First-principles data

the reaction Ru(cod)(CO)3* → Ru(cyclo[CCH2CH2CHCHCH2CH2CH])(CO)3* + H* on Ru(0001) precovered with 7.5 CO per nm² (1.59 nm² cell, cod: 1,5-cyclooctadiene) was studied in r²SCAN+rVV10//rev-vdW-DF2 (remark: the same calculation in rev-vdW-DF2 missed its lab check on clean surfaces' barriers), where its E_TS − E(gas-phase reactant) equals -3.63 eV and its change in transition-state energy from the clean surface, with both energies relative to the gas equals 0.80 eV.